{"formula": "H transfer from adsorbed CH3NCH2 to the Si/Ti-terminated C54-TiSi2(131) surface (unit cell with a < b < c) to give CH3NCH* and H*", "xc": "optB88-vdW//rev-vdW-DF2", "remark": "not checked against measurements", "energy change of the surface reaction, each species adsorbed on its own [eV]": 0.14}